{"compound": "WC", "space_group": "P-6m2", "system": "free-standing 0.65 nm diameter [10-10] nanowire, 16 atoms per repeat, as W8C8", "method": "DFT-r2SCAN", "proportion of bulk bonds up to 2.64 Å long missing from the unrelaxed as-cut structure [%]": 33, "undercoordinated atom fraction (as cut, before relaxation) [%]": 88}
{"compound": "exchange reaction SiBr4(g) + AlH3(g) → SiHBr3(g) + AlH2Br(g)", "method": "ωB97M-V//ωB97X-D3(BJ)", "remark": "not checked against measurements", "ΔH of reaction at 298 K [kJ/mol]": -81.3, "Gibbs free energy of the products relative to the reactants at 100 °C and 1 bar [kJ/mol]": -93.0, "Gibbs free energy of the products relative to the reactants at 200 °C and 1 bar [kJ/mol]": -96.5, "Gibbs free energy of the products relative to the reactants at 300 °C and 1 bar [kJ/mol]": -99.9, "Gibbs free energy of the products relative to the reactants at 400 °C and 1 bar [kJ/mol]": -103.3}
{"compound": "β-Si3N4(0001) surface with 6.0 NH2 and 6.0 NH groups per nm²", "system": "N atom (in Cl4H5HfN3Ta; bonded to 2 H, Ta and Hf) of the adsorbed product of the step Hf-N-H* + TaCl5 → Hf-N-TaCl4* + HCl (earlier: HfCl4 binds at N-H and loses Cl as HCl, then NH3 replaces the grafted group's Cl with NH2, releasing HCl (three times)), coverage 0.67 per nm²", "method": "r²SCAN+rVV10", "remark": "the product may have lower forms", "N–H bond length [angstrom]": 1.02, "N–Ta bond length [angstrom]": 2.24, "N–Hf bond length [angstrom]": 2.24, "vertical distance above the highest heavy atom of the adsorbate-free surface [angstrom]": 2.6}
{"compound": "gas-phase reaction TaCl4(OSiH3) → TaCl3(OSiH3) + Cl", "method": "ωB97M-V//PBE0-D3(BJ)", "DH_298 (bond dissociation enthalpy) [kJ/mol]": 366.8, "Gibbs free energy change of the reaction at 298 K and 1 bar [kJ/mol]": 323, "Gibbs free energy change of the reaction at 500 K and 1 bar [kJ/mol]": 293, "Gibbs free energy change of the reaction at 700 K and 1 bar [kJ/mol]": 264}
{"compound": "alpha-SnO", "system": "oxygen divacancy (Vac_O–Vac_O), charge 0", "method": "DFT-r2SCAN", "remark": "the vacancy's electrons may be shared out unevenly", "O Bader charge averaged over 2 atoms located 4.9 Å from the center of the defect [e]": -1.31}
{"compound": "wurtzite ZnO", "space_group": "P63mc", "system": "Al on Zn's site next to a vacancy of Zn, charge 0, spin 1/2, about C1 symmetry, nucleus: Zn with 4 O at 1.97 to 1.98 Å, 4.81 Å from the atom with the most spin", "method": "DFT-HSE06", "remark": "the isotropic part lacks core polarization", "isotropic part of the zinc-67 hyperfine coupling [MHz]": -1.64, "b(⁶⁷Zn) (hyperfine convention A∥ = a + 2b) [MHz]": 0.33}
{"compound": "amorphous organosilicate dielectric (SiCOH) with a CH2 bridge fraction of 0.25 (model composition Si32C16O48H32)", "system": "one Ne atom, at one cell's lowest site, centred 2.75 Å from the nearest atom of the undisturbed glass, closest contact Ne to H 2.76 Å", "method": "r²SCAN on r²SCAN+rVV10 geometries", "remark": "not checked against measurements; the glass is a bond-switching model", "binding energy of the dissolved species in the host (free gas as zero, negative if bound) [eV]": -0.06}
{"compound": "the aqueous cleavage of the Si-Ge bond of Si(GeH3)(OH)2-GeH3 (a cluster model of SiGe) by water (helped by NH3)", "system": "3 further explicit waters, etchant at 1 mol/L, associative path", "method": "r²SCAN-D4/SMD//B3LYP-D4", "remark": "this method missed its lab check; in ωB97M-V/SMD it lies below a neighboring minimum, so is no barrier from that side", "Gibbs free energy of the first transition state (Si-O bond formation) relative to the separated reactants at 25 °C [kJ/mol]": 48.6, "Gibbs free energy of TS2 (Si–Ge bond cleavage with H transfer) relative to the separated reactants at 25 °C [kJ/mol]": 36.0}
{"compound": "clean W(110)", "system": "reaction BuPO3H2 → C4H10O3P* + H* (by C-H scission; BuPO3H2 = butylphosphonic acid), 1.13 nm² cell, gas at 10 Pa", "method": "transition-state theory on r²SCAN+rVV10", "remark": "this method missed its lab check on sticking probabilities; assumes that the H is carried off; with estimated vibrations", "log10 of the net turnover frequency in s⁻¹ at 150 °C, neglecting competing reactions": 4.3, "log10 of the net turnover frequency in s⁻¹ at 250 °C, neglecting competing reactions": 4.3, "log10 of the net turnover frequency in s⁻¹ at 350 °C, neglecting competing reactions": 4.3, "log10 of the net turnover frequency in s⁻¹ at 450 °C, neglecting competing reactions": 4.2}
{"compound": "InGaZnO4 (amorphous, low density, 5.24 g/cm³)", "system": "O atom (bonded to 1 In and 2 Ga; 2.97 Å from the defect) at an O vacancy holding one H (charge +1; as H on metal; the missing O was bonded to 2 Ga and 1 Zn; nearest metals Ga at 1.7 Å, Zn at 1.8 Å, Ga at 2.8 Å, Zn at 3.4 Å and Ga at 3.7 Å)", "method": "LAK on r²SCAN geometries", "remark": "such values missed their lab check; a learned potential made the glass; the structure isn't a minimum in HSE06; includes a lasting rearrangement of the glass", "¹⁷O quadrupolar coupling constant C_Q [MHz]": 5.57}
{"compound": "an extra Ru atom in porous organosilicate glass (SiCOH) with two methyl groups to three Si", "system": "charge +1, Fermi level at mid-gap, mean over cells' lowest sites", "method": "DFT-r2SCAN", "remark": "not checked against measurements; the glass is a bond-switching model", "E_sol (ref. bulk Ru) [eV]": 5.00, "solution energy referenced to the isolated Ru atom [eV]": -1.27}
{"compound": "OH-terminated amorphous SiO2 (4.1 OH nm⁻²)", "system": "reaction [C2F3O2]* + MoO2Cl2 → Cl* + [C2F3O2]MoO2Cl at a full inhibitor layer of CF3COOH (bound by CF3COOH + OH* → C2O2F3* + H2O; 3.4 per nm²), 1.45 nm² cell, gas at 10 Pa", "method": "transition-state theory on optB88-vdW//r²SCAN+rVV10", "remark": "not checked against measurements; one patch of a glass that a learned potential made; the slab has a lower form; with estimated vibrations", "log10 of the first-order rate constant for reaction of the adsorbed species, in s⁻¹, at 400 °C": -0.7}